Simulation summary

Formula & System & Theory & Remark & Result \\
\hline
amorphous InGaZnO4 (cooled at 270 K/ps) & O atom (bonded to 1 In and 3 Zn; 3.35 Å from the defect) at interstitial H (charge -1; as H on metal; nearest metals In at 1.9 Å, In at 1.9 Å, Zn at 2.9 Å, Ga at 3.1 Å and Zn at 3.7 Å) & LAK on r2SCAN geometries & such values missed their lab check; a learned potential made the glass; usually not the lowest form at this charge & C_Q (e²qQ/h) of ¹⁷O 2.27 MHz \\
elementary step CCCCC* + * → CCC* + C2* on Mo(321) & - & rev-vdW-DF2 & - & C–C separation in the transition state of the bond undergoing scission 2.01 Å; magnitude of the imaginary frequency at the transition state in the rigid-slab approximation 329 cm^-1; transition-state net Bader charge of the adsorbate -3.35 e; ZPE(TS) − ZPE(reactant state) -0.05 eV \\